DFT results

With r2SCAN, we obtain for Na₇CuMo₄O₁₆ (#10) a bulk modulus B0 of 64 GPa. With r2SCAN, we obtain for ordered MoSn₁₅Ge₇.₅Si₇.₅Bi (#1) a bulk modulus B0 of 55 GPa. With PBEsol, we obtain for Pb₃HgRu₄O₁₄ (#166) a bulk modulus B0 of 171 GPa. With r2SCAN, we obtain for LiCu3SiSe4 (Pnma) a bulk modulus B0 of 58 GPa.